First-principles data

Within transition-state theory on HSE06-D3(BJ)//r2SCAN+rVV10, the reaction HfI4 → HfI4* (between the inhibitors) at a full inhibitor layer of (dimethylamino)trimethylsilane (bound by SiMe3(NMe2) + H* → SiC3H9* + C2H7N; 2.5 per nm²), less one molecule per cell, on a-HfO2 (6.7 OH/nm²) (in-plane cell area 1.19 nm², pressure of the gas 10 Pa) (remark: not checked against measurements; a higher saddle may lie on the way; a lower path may exist; from a constrained structure, not a true saddle; one patch of a glass that a learned potential made; the top may be a constrained point on the way into the layer; with estimated vibrations) is found to have a log10 of the surface reaction rate constant relative to the adsorbed state, k in s⁻¹, T = 250 °C of 2.7.